* 1,3-dimethylimidazol-2-ylidene adsorbed on amorphous SiO2 with 4.1 Si-CH3 per nm², adsorbed without dissociation, 0.69/nm²: r2SCAN+rVV10 (remark: one small patch, and a learned potential made the glass) deformation energy of the surface 2.18 eV, E(adsorbate in adsorbed geometry) − E(relaxed free adsorbate) 0.14 eV, adsorbate-surface interaction energy E_int at the adsorbed geometry -3.36 eV, non-local van der Waals contribution to the adsorption energy -0.54 eV
* SiH4 on 1 ML H-capped Ge(111) (one H atop each top Ge), adsorbed without dissociation, 0.80/nm²: r2SCAN+rVV10 deformation energy of the surface 0.01 eV, E(adsorbate in adsorbed geometry) − E(relaxed free adsorbate) 0.00 eV, adsorbate-surface interaction energy E_int at the adsorbed geometry -0.14 eV, non-local van der Waals contribution to the adsorption energy -0.11 eV, change in zero-point energy upon adsorption 0.03 eV, highest-frequency harmonic mode of the adsorbate 2237 cm^-1
* Ru(acac)3 adsorbed on Ru(0001), with a full layer of H in fcc hollows, adsorbed without dissociation, 0.63/nm²: r2SCAN+rVV10 deformation energy of the surface 0.00 eV, E(adsorbate in adsorbed geometry) − E(relaxed free adsorbate) 0.03 eV, adsorbate-surface interaction energy E_int at the adsorbed geometry -0.91 eV, non-local van der Waals contribution to the adsorption energy -0.72 eV
* SiMe3(NHSiMe3) adsorbed on Si(100)-(2×1), with one H on each dimer atom, adsorbed without dissociation, 0.85/nm²: r2SCAN+rVV10 deformation energy of the surface 0.00 eV, E(adsorbate in adsorbed geometry) − E(relaxed free adsorbate) 0.00 eV, adsorbate-surface interaction energy E_int at the adsorbed geometry -0.46 eV, non-local van der Waals contribution to the adsorption energy -0.39 eV
* CO2(ads) on surface-fluorinated monoclinic-phase HfO2(-111) with 18.3 F per 100 Å², adsorbed without dissociation, 0.76/nm²: r2SCAN+rVV10 (remark: the surface is metastable, as it has a lower form) deformation energy of the surface 0.16 eV, E(adsorbate in adsorbed geometry) − E(relaxed free adsorbate) 0.01 eV, adsorbate-surface interaction energy E_int at the adsorbed geometry -0.54 eV, non-local van der Waals contribution to the adsorption energy -0.20 eV, change in zero-point energy upon adsorption 0.03 eV, highest-frequency harmonic mode of the adsorbate 2422 cm^-1
* Ti(OiPr)4 adsorbed on β-Si3N4(0001) with 6.0 NH2 and 6.0 NH per nm², coverage 0.67 per nm², intact: r2SCAN+rVV10 deformation energy of the surface 0.28 eV, E(adsorbate in adsorbed geometry) − E(relaxed free adsorbate) 0.59 eV, adsorbate-surface interaction energy E_int at the adsorbed geometry -1.99 eV, non-local van der Waals contribution to the adsorption energy -0.79 eV
* SH adsorbed on bare Cu(111), coverage 1.14 per nm², intact: r2SCAN+rVV10 deformation energy of the surface 0.06 eV, E(adsorbate in adsorbed geometry) − E(relaxed free adsorbate) 0.00 eV, adsorbate-surface interaction energy E_int at the adsorbed geometry -2.97 eV, non-local van der Waals contribution to the adsorption energy -0.20 eV, change in zero-point energy upon adsorption 0.07 eV, highest-frequency harmonic mode of the adsorbate 2459 cm^-1
* 1,2,4-triazole adsorbed on hydroxylated α-Al2O3(0001), with 15.3 bridging OH per nm², coverage 0.73 per nm², intact: r2SCAN+rVV10 deformation energy of the surface 0.15 eV, E(adsorbate in adsorbed geometry) − E(relaxed free adsorbate) 0.09 eV, adsorbate-surface interaction energy E_int at the adsorbed geometry -1.09 eV, non-local van der Waals contribution to the adsorption energy -0.20 eV
* SF6/freestanding 1L-MoS2 with V_S in the top S plane at a concentration of 1 per 16 sites of that plane, adsorbed without dissociation, 0.72/nm²: r2SCAN+rVV10 deformation energy of the surface 0.00 eV, E(adsorbate in adsorbed geometry) − E(relaxed free adsorbate) 0.00 eV, adsorbate-surface interaction energy E_int at the adsorbed geometry -0.29 eV, non-local van der Waals contribution to the adsorption energy -0.24 eV
* CHF3 on hydroxylated anatase TiO2(001) with 4.7 terminal OH per nm², adsorbed without dissociation, 0.78/nm²: r2SCAN+rVV10 (remark: the real surface's reconstruction is left out) deformation energy of the surface 0.02 eV, E(adsorbate in adsorbed geometry) − E(relaxed free adsorbate) 0.01 eV, adsorbate-surface interaction energy E_int at the adsorbed geometry -0.39 eV, non-local van der Waals contribution to the adsorption energy -0.16 eV, change in zero-point energy upon adsorption 0.02 eV, highest-frequency harmonic mode of the adsorbate 3140 cm^-1
* WF6 on the clean Ti-terminated TiN(111) surface, adsorbed without dissociation, 1.08/nm²: r2SCAN+rVV10 (remark: partly dissociated, with a bond stretched by over 18%; the slab's magnetism is unchecked; the slab's magnetism is probably much exaggerated; at best metastable, as a reacted form is lower in r2SCAN+rVV10) deformation energy of the surface 0.04 eV, E(adsorbate in adsorbed geometry) − E(relaxed free adsorbate) 4.50 eV, adsorbate-surface interaction energy E_int at the adsorbed geometry -7.71 eV, non-local van der Waals contribution to the adsorption energy -0.40 eV
* atomic Cl adsorbed on graphite(0001), surface concentration 0.77E14 cm-2: r2SCAN+rVV10 deformation energy of the surface 0.02 eV, adsorbate-surface interaction energy E_int at the adsorbed geometry -0.91 eV, non-local van der Waals contribution to the adsorption energy -0.12 eV, change in zero-point energy upon adsorption 0.01 eV
* HF adsorbed on hydroxylated bixbyite Y2O3(111), with 3.1 bridging OH per nm², coverage 0.52 per nm², intact: r2SCAN+rVV10 (remark: at best metastable, as a reacted form is lower in r2SCAN+rVV10; a bond of the surface opens) deformation energy of the surface 0.40 eV, E(adsorbate in adsorbed geometry) − E(relaxed free adsorbate) 0.19 eV, adsorbate-surface interaction energy E_int at the adsorbed geometry -1.18 eV, non-local van der Waals contribution to the adsorption energy -0.06 eV, change in zero-point energy upon adsorption 0.07 eV, highest-frequency harmonic mode of the adsorbate 2418 cm^-1